DFT results

C14H10O6U (C2/m); r2SCAN+rVV10; upper limit of the phonon spectrum 3208 cm^-1; arithmetic mean of the phonon frequencies 1022 cm^-1; Debye temperature from the mean phonon frequency 1961 K; width of the widest forbidden frequency range between phonon bands 1535 cm^-1; ZPE 190.1 meV per atom; specific isochoric heat capacity c_v at T = 298 K 0.618 J/(g K)
pseudobrookite ferric titanate; r2SCAN+U; upper limit of the phonon spectrum 822 cm^-1; ω_LO,max at Γ 822 cm^-1; arithmetic mean of the phonon frequencies 371 cm^-1; Debye temperature from the mean phonon frequency 712 K; width of the widest forbidden frequency range between phonon bands 0 cm^-1; ZPE 69.0 meV per atom
pyrite-type manganese ditelluride; r2SCAN+rVV10 (remark: may be too low, without LO-TO splitting); upper limit of the phonon spectrum 174 cm^-1
cubic CrIr3 (Pm-3m, #221); r2SCAN; upper limit of the phonon spectrum 280 cm^-1; arithmetic mean of the phonon frequencies 166 cm^-1; Debye temperature from the mean phonon frequency 318 K; width of the widest forbidden frequency range between phonon bands 0 cm^-1; ZPE 30.8 meV per atom; specific isochoric heat capacity c_v at T = 298 K 0.150 J/(g K)
CsSmCdTe3 (Cmcm); r2SCAN+rVV10; upper limit of the phonon spectrum 170 cm^-1; ω_LO,max at Γ 170 cm^-1; arithmetic mean of the phonon frequencies 88 cm^-1; Debye temperature from the mean phonon frequency 169 K; width of the widest forbidden frequency range between phonon bands 0 cm^-1; ZPE 16.4 meV per atom
monoclinic FeTa2S6 (Cm, #8); r2SCAN+rVV10; upper limit of the phonon spectrum 414 cm^-1; arithmetic mean of the phonon frequencies 266 cm^-1; Debye temperature from the mean phonon frequency 510 K; width of the widest forbidden frequency range between phonon bands 41 cm^-1; ZPE 49.5 meV per atom; specific isochoric heat capacity c_v at T = 298 K 0.316 J/(g K)
orthorhombic Y2FeC4 (Ibam, #72); r2SCAN (remark: may be too low, without LO-TO splitting); upper limit of the phonon spectrum 1329 cm^-1
orthorhombic K3PS4 (potassium tetrathiophosphate) (Pnma, #62); r2SCAN+rVV10; upper limit of the phonon spectrum 577 cm^-1; ω_LO,max at Γ 577 cm^-1; arithmetic mean of the phonon frequencies 203 cm^-1; Debye temperature from the mean phonon frequency 390 K; width of the widest forbidden frequency range between phonon bands 144 cm^-1; ZPE 37.8 meV per atom